[Stillinger-Weber (force field)] HgZn2Se3 [Imm2]: average volume per atom = 24.4 Å^3/atom
[HSE06] monoclinic ZnN2H4Se [P2_1, monoclinic]: computed width of the largest electronic gap close to EF = 3.670 eV, computed gap between the highest occupied and lowest unoccupied levels = 3.670 eV
[PBEsol] HfTa2ZrNbC5 [Imm2], (010) surface, 9.0 Å film: average distance from each atom to its closest neighbor = 2.171 angstrom, height difference between the highest and lowest nuclei in the film = 6.887 angstrom, shortest interatomic distance = 2.042 angstrom
[PET-OMAD-S (machine-learned potential)] HfNbS4 [P2/m] (remark: doubtful: it includes the strain energy of another functional's geometry): formation energy per atom = -1.31 eV/atom